Calculated properties

- ScPt2 [Pnma]: r2SCAN ⟨ε2^inter⟩ (800–2500 nm) 36
- orthorhombic Rh5Pt4Zn [Pmmm, orthorhombic]: r2SCAN imaginary part of the interband dielectric function at 0.5 eV 222, imaginary part of the interband dielectric function at 0.75 eV 108, imaginary part of the interband dielectric function at 1 eV 81, imaginary part of the interband dielectric function at 1.25 eV 54, imaginary part of the interband dielectric function at 1.5 eV 39, imaginary part of the interband dielectric function at 2 eV 25
- tetragonal BaLaMn2Se5 [P4/mmm, tetragonal]: r2SCAN+rVV10 spectral reflectance R(λ) at 450 nm 33 %, spectral reflectance R(λ) at 550 nm 29 %, spectral reflectance R(λ) at 633 nm 26 %, spectral reflectance R(λ) at 650 nm 25 %
- triclinic C17H13ClN2O [P-1, triclinic]: HSE06 calculated smallest direct band-gap energy Eg,dir 3.34 eV, calculated Eg (with SOC) 3.23 eV
- CsRb2Sb2Br9 [P-3m1]: r2SCAN+rVV10 shifted to the HSE06 gap calculated E_onset − Eg 0.05 eV, direct optical absorption onset E_onset at 10 μm⁻¹ 2.71 eV, coefficient of direct absorption for 589 nm light 0.00 per μm, η_max of an ideal 0.5 μm thick solar cell (direct transitions only) 14.3 %
- UH4I5 [I4]: r2SCAN+rVV10 occupied I 5p band center relative to the valence band maximum -1.51 eV
- trigonal YSiBO5 [P31, trigonal]: r2SCAN ΔE(VB1–VB2) 0.50 eV
- VMo2O6 [P42/mnm]: r2SCAN+U number of electrons in occupied 3d states per V atom 2.9, occupied V 3d band center relative to the Fermi level -3.40 eV, number of electrons in occupied 4d states per Mo atom 3.7, occupied Mo 4d band center relative to the Fermi level -4.10 eV, number of electrons in occupied 2p states per O atom 4.9, occupied O 2p band center relative to the Fermi level -4.45 eV
- trigonal CaHfRuO6 [P-31c, trigonal]: r2SCAN enthalpy of formation -2.37 eV atom⁻¹
- tetragonal MgFe2RuC [P4/mmm, tetragonal]: r2SCAN CIELAB lightness 74, a* -2, b* value 1, chroma (C*ab) 2
- hexagonal Y4C2SbS [P-6m2, hexagonal]: r2SCAN absorption cross section per unit volume of a small sphere in water from 400 to 700 nm 22 μm²/μm³, absorption cross section per unit volume of a small sphere in water from 700 to 1350 nm 8.3 μm²/μm³
- tetragonal Zr4IrGa [P4/mcc, tetragonal]: r2SCAN Zr-4d N(EF) per eV per Zr atom 1.23, Ir-5d N(EF) per eV per Ir atom 0.42, Ga-4s N(EF) per eV per Ga atom 0.028, Ga-4p N(EF) per eV per Ga atom 0.47